| crystal | system | theory | remark | E − E_V of amorphous Si3N4 for the vertical +1 → 0 transition [eV] | reorganization energy in the final charge state, q = +1 → 0 [eV] | E − E_V of amorphous Si3N4 for the vertical 0 → +1 transition [eV] | reorganization energy in the final charge state, q = 0 → +1 [eV] | mass-weighted displacement ΔQ between charge states +1 and 0 [amu^½ Å] |
|---|---|---|---|---|---|---|---|---|
| vacant N site near the interface of SiO2 on Si3N4 | a-Si3N4 side, 2.4 Å from interface 2, site with 3 Si nearest neighbors | HSE06 | one site in one model; this method missed its lab check | 3.97 | 1.65 | 0.97 | 1.34 | 5.7 |